| formula | space group | theory | remark | result |
|---|---|---|---|---|
| Th₅AsP₄ | #71 | DFT-r2SCAN | - | enthalpy of formation -1.71 eV atom⁻¹ |
| K₄P₂O₆·4H₂O | #14 | DFT-HSE06 | - | theoretical smallest valence-to-conduction band separation at the same k-point 5.77 eV |
| ReTaTi₄ | #123 | PBEsol+DMFT at 600 K with a fixed double counting, paramagnetic | - | energy gap from paramagnetic DMFT 0.0 eV; DMFT mass enhancement 1.20; electronic specific heat coefficient γ per formula unit from dynamical mean-field theory 29.3 mJ/(mol K²); DMFT local moment μ_loc (instantaneous) 1.664 μB; long-time local moment from DMFT 0.30 μB |
| BeZnGe₂N₄ | #82 | AFQMC on the volume (with the RPA's size correction) | - | bulk modulus from auxiliary-field quantum Monte Carlo 194 GPa; V_0 (AFQMC) 10.32 Å3/atom; ΔV/V (AFQMC − DFT) 0.9 % |
| Cu₃SiO₄ | #5 | r²SCANh | - | theoretical bandgap 0.76 eV |
| Na₄Li₅B₃O₉ | #15 | DFT-r2SCAN | - | net spin moment 0.00 μ_B/atom |
| In₂HgTe₂ | #72 | DFT-r2SCAN | - | theoretical density 6.64 g cm⁻³; signed distance to the hull of all other phases (positive above) 278 meV atom⁻¹; cohesive energy 2.07 eV atom⁻¹; density of states at the Fermi energy 0.16 per eV per atom |
| RhTbO₃(201) surface | #62 | r²SCAN+U | may be polar | surface energy per unit area 1.89 J/m2 |